wurtzite ZnO, (0001) film at +3% biaxial strain | PBEsol (remark: not checked against measurements) | a-axis lattice parameter 3.326 Å | c-axis lattice parameter 5.047 Å
germanium-doped ZrO2 in the polar Pca2_1 phase, Ge on 6.25% of cation sites, (001) film, +1% epitaxial strain, one Zr30Ge2O64 SQS supercell | r2SCAN+rVV10 (remark: not checked against measurements) | a-axis lattice parameter 5.349 Å | b-axis lattice constant 5.093 Å | c-axis lattice parameter 5.040 Å